We ran PET-OMat-S (machine-learned potential) on Cd4S3Se [Pc] and found that its total-energy difference E − E(ordered Pmn21) is 1.159 meV per atom.
We ran vdW-DF-cx on Mg2TiSiN4 [Pmc21] (remark: doubtful: it includes the strain energy of another functional's geometry) and found that its total-energy difference E − E(ordered Pmn21) is -13.11 meV per atom.